Calculated properties

AgBi4F13 (silver bismuth fluoride) [I-4], Sr incorporated on the Ag sublattice, growth conditions most conducive to defect formation
functional: r2SCAN with HSE06 band edges
remark: further charges may be stable
formation energy with Fermi level at valence band top (charge +1): -2.18 eV
formation energy with Fermi level at valence band top (charge 0): 2.07 eV

AlN (aluminum nitride), Ga incorporated on the Al sublattice, growth conditions most conducive to defect formation
functional: r2SCAN with HSE06 band edges
formation energy with Fermi level at valence band top (charge 0): 0.10 eV
formation energy with Fermi level at valence band top (charge -2): 12.16 eV

Mg2Pt3O8 (magnesium platinum oxide) [C2/m], C incorporated on the O sublattice, 4i Wyckoff site with reduced coordinates (0.1, 0, 0.36)
functional: r2SCAN with HSE06 band edges
remark: further charges may be stable
emission width at 300 K (hole capture at charge -1): 0.47 eV

Mn2FeGe3 [Cmmm], (010) surface, ending in Ge over 2 Mn and, on the other side, ending in FeGe over Ge
functional: r2SCAN
mean surface energy: 1.43 J/m²
mean tensile surface stress averaged over directions: 0.0 N/m

CaAcAgTe3 (calcium actinium silver telluride) [P2_1/m], Ag antisite on the Ca site, growth conditions most conducive to defect formation
functional: r2SCAN+rVV10 with HSE06 band edges
remark: further charges may be stable
formation energy with Fermi level in mid gap: 0.61 eV

LaNiSb (lanthanum nickel antimonide) [F-43m], (111) surface, a half-occupied layer of La termination above Sb, from the bulk band edges
functional: HSE06
ionization potential: 2.1 eV

GaSbAs (88.9% As) [F-43m], substitutionally disordered alloy
functional: r2SCAN+rVV10
volume: 23 Å³ per atom

Ba4TiN4 (barium titanium nitride) [P-1], Si incorporated on the N sublattice, 2i Wyckoff site with reduced coordinates (0.08, 0.64, 0.14)
functional: r2SCAN with HSE06 band edges
remark: further charges may be stable
unpaired electrons (charge +3): 0.00
unpaired electrons (charge +2): 1
unpaired electrons (charge +1): 0.00
unpaired electrons (charge -1): 0.00

ScRuP (scandium ruthenium phosphide) [P-62m], (11-21) surface, 2 P termination above 2 Sc
functional: r2SCAN
work function: 4.1 eV

C4H7N8NaO3 [P-1], (100) surface, H termination above HON, from the bulk band edges
functional: HSE06
electron affinity: 2.3 eV

C5H3CoN8NaO2 [C2/c]
functional: HSE06
computed layer band gap: 3.19 eV

Ca2ScWO6 (calcium scandium tungsten oxide) [P2_1/c], (001) surface, Ca2O2 termination above 2 O, from the bulk band edges
functional: HSE06
electron affinity: 1.2 eV

Li2Mg2(SO4)3 [Pbcn], Cu incorporated on the Mg sublattice, growth conditions most conducive to defect formation
functional: r2SCAN with HSE06 band edges
formation energy with Fermi level in mid gap: 0.58 eV

Sr6Ga5N (strontium gallium nitride) [R-3c], (0001) surface, a half-occupied layer of Ga termination above 3 Sr
functional: r2SCAN
tensile surface stress averaged over directions: -0.2 N/m

YOF [P2_1/c], vacant Y site
functional: HSE06
transition level above valence band (-2/-3): 2.09 eV
transition level below conduction band (-2/-3): 4.57 eV

ordered Cd0.5Zn0.5Te [Cm], Li incorporated on the Zn sublattice, Wyckoff position 2a at (0.49, 0, 0.49), chemical potentials most favourable to the defect
functional: r2SCAN+rVV10 with HSE06 band edges
formation energy with Fermi level in mid gap: -0.06 eV

Cu2HgSnTe3S [Cm], neutral vacant S site, S-rich conditions
functional: r2SCAN+rVV10
unrelaxed formation energy: 2.93 eV
change of net moment: 0.0 μB

Cs3Y(PO4)2 [P21], O vacancy, site 2a at 0.43 0.32 0.99, in the growth that favours it most
functional: r2SCAN with HSE06 band edges
remark: further charges may be stable
formation energy with Fermi level at valence band top (charge +2): -4.67 eV
formation energy with Fermi level at valence band top (charge +1): -1.78 eV
formation energy with Fermi level at valence band top (charge 0): 0.82 eV

Bi2Ga4O9 [Pbam], (001) surface, ending in half a plane of Bi2O2 over 2 O
functional: r2SCAN
computed gap at face: 3.43 eV

pectolite (NaCa2Si3O8(OH)), self-localized hole
functional: r2SCAN
trapping energy: 1.15 eV
level above valence band: 2.47 eV
distortion energy: 1.32 eV
hopping barrier: 0.43 eV

O3-NaRhO2, native Rh interstitial, growth conditions most conducive to defect formation
functional: r2SCAN with HSE06 band edges
formation energy with Fermi level at valence band top (charge +2): 4.22 eV
formation energy with Fermi level at valence band top (charge +1): 4.92 eV
formation energy with Fermi level at valence band top (charge 0): 6.77 eV
formation energy with Fermi level at valence band top (charge -1): 9.20 eV

ordered Hg0.2Cd0.8Te [R3m], (11-20) surface, HgCd4Te5 termination above HgCd4Te5
functional: r2SCAN+rVV10
outer atoms move out from slab middle (Te): 0.24 Å
outer atoms move out from slab middle (Cd): -0.60 Å
outer atoms move out from slab middle (Hg): -0.61 Å

MgGeTeO6 [P-31c], electron self-trapping
functional: r2SCAN
trapping energy: 0.22 eV
level below conduction band: 1.67 eV
distortion energy: 1.45 eV
hopping barrier: 0.22 eV

Ba2SiSe4 [P2_1/m], (011) surface, Ba termination above 2 Se
functional: r2SCAN+rVV10
outer atoms move out from slab middle (Ba): -0.38 Å

Ca4Bi0.467As1.533O [I4/mmm], substitutionally disordered alloy
functional: r2SCAN+rVV10
mean nearest neighbour distances (Ca–Bi): 3.26 Å
mean nearest neighbour distances (Ca–As): 3.16 Å

Ba3ThSe5S2 [Imm2], N incorporated on the S sublattice
functional: HSE06
transition level above valence band (+1/0): 0.34 eV
transition level below conduction band (+1/0): 2.14 eV
transition level above valence band (0/-1): 1.22 eV
transition level below conduction band (0/-1): 1.27 eV

CdGaPS [R3m], P vacancy
functional: r2SCAN with HSE06 band edges
remark: further charges may be stable
transition level above valence band (-1/-2): 1.86 eV
transition level below conduction band (-1/-2): 0.27 eV

Zn2Ti3O8 [C2/m], (31-1) surface, ending in O over O and Ti
functional: r2SCAN
tensile surface stress averaged over directions: 0.0 N/m

ThCr2Si2-type SrCo2P2 [I4/mmm], (103) surface, Co termination above P
functional: r2SCAN
moment within spheres of topmost atoms (Co): 1.12 μB

Ga2Ti7O6 [C2/m], (010) surface, ending in Ga2Ti7O6 over Ga2Ti7O6
functional: r2SCAN
surface energy: 1.8 J/m²

Al2BiSb (aluminum bismuth antimonide) [I-42d], Fe incorporated on the Al sublattice
functional: r2SCAN+rVV10 with HSE06 band edges
unpaired electrons (charge 0): 5
unpaired electrons (charge -1): 4

HfZr3N (hafnium zirconium nitride) [Pmn2_1], (001) surface, N termination above HfZr3 and, on the other side, HfZr3 termination above N
functional: r2SCAN
mean surface energy: 2.07 J/m²
mean tensile surface stress averaged over directions: 1.1 N/m